Calculated properties

crystal	symmetry	case	functional	remark	result
hexagonal MoP	P-6m2, No. 187	isolated 1.11 nm thick (0001) slab, 7 atomic layers, Mo-terminated on both sides, T = 300 K, transport along [1-100]	PBEsol on rescaled r²SCAN geometries	not checked against measurements	ballistic conductance per width (Fermi level shifted by -0.2 eV) 11.9 G₀/nm; ballistic conductance per width (Fermi level shifted by -0.1 eV) 11.5 G₀/nm; ballistic conductance per width (Fermi level shifted by +0.1 eV) 9.44 G₀/nm; ballistic conductance per width (Fermi level shifted by +0.2 eV) 9.28 G₀/nm
Ru(0001) (clean surface)	-	reaction HfCp2Me2 → C12H15Hf* + H* (by C-H scission; HfCp2Me2 = bis(cyclopentadienyl)dimethylhafnium), 1.01 nm² periodic slab model	RPBE//r²SCAN+rVV10	r2SCAN+rVV10 missed its lab check on barriers; a lower path may exist	activation barrier (from the adsorbed state) 0.54 eV; transition-state energy (relative to the separated reactants) 0.88 eV
gas-phase reaction SiH3Br → SiH2 + HBr	-	-	PBE0-D3(BJ)	-	reaction enthalpy at 298 K 322.3 kJ/mol; reaction entropy at 298 K and 1 bar 143 J/(mol K)
amorphous indium gallium oxide with an atomic In:Ga ratio of 1:1	-	In atom (bonded to 5 O; to 6 O without the defect; 3.92 Å from the defect) at an O vacancy (charge +2; the missing O was bonded to 1 In and 2 Ga; nearest metals In at 2.1 Å, Ga at 2.2 Å, Ga at 2.3 Å, Ga at 2.7 Å and Ga at 3.2 Å)	HSE06 on r²SCAN geometries	such values missed their lab check, which had only other elements; a learned potential made the glass; includes a lasting rearrangement of the glass	quadrupole coupling C_Q of ¹¹⁵In -224 MHz
a-Al2O3/a-Si3N4 stack	-	Si atom (bonded to 3 N at 1.67 to 1.73 Å and 1 O at 1.77 Å; at the interface) in a stack	HSE06 ΔSCF	atoms' shifts narrowly missed their lab check; one small model of the interface; the frozen core made Si's shifts 12% too large in test molecules	core-level Si 2p binding-energy shift (relative to the mean line inside the amorphous Si3N4) 0.97 eV
gas-phase dissociative ionization e⁻ + MoCl4(OiPr) → MoCl4 + OiPr⁺ (rearranged) + 2 e⁻	-	-	B2GP-PLYP-D3(BJ)//ωB97X-D3(BJ)	not checked against measurements	thermochemical threshold energy at 0 K 8.32 eV
Al3Sc	Pm-3m	-	r²SCAN + defect scattering theory	not checked against measurements	residual resistivity per at.% of excess Al (dilute limit, with Sc vacancy as the compensating defect) 17.6 μΩ cm
Hf(N(CH3)2)(NH)* → Hf(NH)* + N(CH3)2* over the Hf/N-terminated HfN (100) surface	-	-	RPBE//rev-vdW-DF2	this method puts whole depositions too far uphill; the program warned about an electronic state	reaction energy (each species adsorbed separately) 0.83 eV